crystal	system	functional	remark	quadrupole interaction constant C_Q of the ⁷¹Ga nucleus [MHz]
amorphous form of InGaZnO4	Ga atom (bonded to 4 O at 1.79 to 1.94 Å), melt-quench model no. 5, without defects	r2SCAN with semicore states	such values missed their lab check; a learned potential made the glass	27.1